Calculated properties

1. GaInBa (P-6m2): r²SCAN real part of the dielectric constant at a wavelength of 633 nm 2.0, imaginary part of the dielectric constant at a wavelength of 633 nm 6.1
2. Al<sub>4</sub>PtNiSr<sub>2</sub> (Amm2): r²SCAN real part of the dielectric constant at a wavelength of 633 nm -4.1, imaginary part of the dielectric constant at a wavelength of 633 nm 10
3. Al<sub>2</sub>AuSc (P4/mmm): r²SCAN real part of the dielectric constant at a wavelength of 633 nm -6.0, imaginary part of the dielectric constant at a wavelength of 633 nm 18
4. Ir<sub>2</sub>MnTi (P4/mmm): r²SCAN real part of the dielectric constant at a wavelength of 633 nm 15, imaginary part of the dielectric constant at a wavelength of 633 nm 34
5. Ir<sub>2</sub>Y<sub>3</sub>Si<sub>4</sub> (C2/m): r²SCAN real part of the dielectric constant at a wavelength of 633 nm 3.5, imaginary part of the dielectric constant at a wavelength of 633 nm 16
6. In<sub>3</sub>Ir<sub>2</sub>Y<sub>2</sub> (C2/m): r²SCAN real part of the dielectric constant at a wavelength of 633 nm 1.9, imaginary part of the dielectric constant at a wavelength of 633 nm 14
7. Ga<sub>2</sub>Cu<sub>3</sub>Ba (C2/m): r²SCAN real part of the dielectric constant at a wavelength of 633 nm -4.9, imaginary part of the dielectric constant at a wavelength of 633 nm 13
8. CaMg3Ni2 (P6/mmm): r²SCAN real part of the dielectric constant at a wavelength of 633 nm -5.6, imaginary part of the dielectric constant at a wavelength of 633 nm 15
9. ordered Mg<sub>0.25</sub>Zn<sub>0.75</sub>Cu (P4/mmm): r²SCAN real part of the dielectric constant at a wavelength of 633 nm -11, imaginary part of the dielectric constant at a wavelength of 633 nm 2.2
10. AgSe (C2/c): r²SCAN real part of the dielectric constant at a wavelength of 633 nm -3.7, imaginary part of the dielectric constant at a wavelength of 633 nm 11
11. Ru2SiB2 (I4/mmm): r²SCAN real part of the dielectric constant at a wavelength of 633 nm 17, imaginary part of the dielectric constant at a wavelength of 633 nm 9.1
12. La2Pt4Al5 (Fmmm): r²SCAN real part of the dielectric constant at a wavelength of 633 nm 0.15, imaginary part of the dielectric constant at a wavelength of 633 nm 18